DFT results

Crystal	Symmetry	Theory	Permittivity at 633 nm (ε1)	Permittivity at 633 nm (ε2)
VAs	I41md	r2SCAN meta-GGA	5.7	21
LaHfCuAs3	P21/m	r2SCAN meta-GGA	5.6	12
AuTe₂Br	Cm	r2SCAN+rVV10	7.8	18
HfPd₃Al₂	P3̄m1	r2SCAN meta-GGA	-2.6	13
ScHfW₄	F4̄3m	r2SCAN meta-GGA	6.3	31
ScTiIrGa	P4mm	r2SCAN meta-GGA	5.1	22
Ti₃MoIr₂	Cmmm	r2SCAN meta-GGA	6.3	41
LaRhAuGa2	P4/nmm	r2SCAN meta-GGA	-3.8	16
Sr2Pd4CuP3	P-4m2	r2SCAN meta-GGA	-1.7	13
LiBa₂Ag₄Al₅	Amm2	r2SCAN meta-GGA	-2.5	25
Sc₈C₄N	R3̄m	r2SCAN meta-GGA	8.4	12
La5Sb4Te	Immm	r2SCAN+rVV10	9.6	9.0
V2CrNi	P4/mmm	r2SCAN meta-GGA	8.1	23
Hf₃Zr₄P₈	C2/m	r2SCAN meta-GGA	1.2	12
La₄Ga₂Ge₅	P2/m	r2SCAN meta-GGA	-0.27	20
Nb6SnBi	Pm-3	r2SCAN meta-GGA	2.3	27
SrCaNiSi	R3m	r2SCAN+rVV10	-5.2	7.7
Zr₂PtAuAl₂	P6̄m2	r2SCAN meta-GGA	5.2	23
BaRh2Sb	R-3m	r2SCAN+rVV10	-0.52	13
W₃Mo₃B₄	Amm2	r2SCAN meta-GGA	-11	23
Pr₂Ni₂Sn	Immm	r2SCAN meta-GGA	-0.85	22
BaCu₂Sn₂	C2/m	r2SCAN meta-GGA	6.5	16
Au₄GaAl	P2₁/c	r2SCAN meta-GGA	-12	20
SrAg3Bi2	C2/m	r2SCAN+rVV10	6.1	22
Mg₂Zr₃Ag₂	Cmmm	r2SCAN meta-GGA	-16	25
HfNi₂Si₃	I4/mmm	r2SCAN meta-GGA	8.7	25
TmCu₂Ge₂	I4/mmm	r2SCAN meta-GGA	-1.9	16
PdPtCu₃	C2/m	r2SCAN meta-GGA	-11	19
Nb₂Si	P6̄2m	r2SCAN meta-GGA	8.6	31
Ca₂LaSnO	P4/mmm	r2SCAN meta-GGA	10	7.5
La₆As₅Te	C2/m	r2SCAN+rVV10	9.8	8.2
Ca2CuAu6	P-3m1	r2SCAN meta-GGA	-12	13